Mg3InN (space group #221)
functional: r²SCAN
G-modulus: 50 GPa
modulus of elasticity in tension: 124 GPa

Ag2HgSnSe2S2 (space group #5)
functional: r2SCAN+rVV10
G-modulus: 12 GPa
modulus of elasticity in tension: 33 GPa